Formula & Case & Functional & Remark & F 1s binding energy (referenced to the vacuum level of the adsorbate-free surface, calibrated to one measured line) [eV] \\
\hline
amorphous Al2O3 with 7.2 OH per nm² & F atom (in F2S; bonded to S; one of 2 alike) of reacted SF4 (split into F2OS (with O from the slab, with no bond to the surface), HF (with H from the slab, with no bond to the surface) and F (on Al)), coverage 0.90 per nm² & PBEsol ΔSCF on r²SCAN+rVV10 geometries & its lab check passed, but had no case like this; one small patch, and a learned potential made the glass; the surface is metastable, as it has a lower form; other products may be lower & 691.97 \\